Calculated properties

When a Zn atom (bonded to 4 O; 3.74 Å from the defect) at an O vacancy holding one H (charge +1; as H on metal; the missing O was bonded to 1 Ga and 2 Zn; nearest metals Zn at 1.9 Å, Zn at 2.1 Å, Ga at 2.1 Å, Zn at 2.8 Å and In at 3.3 Å) in amorphous InGaZnO4 is calculated with LAK on r²SCAN geometries (remark: such values missed their lab check; a learned potential made the glass; includes a lasting rearrangement of the glass), the quadrupole coupling C_Q of ⁶⁷Zn is -20.1 MHz.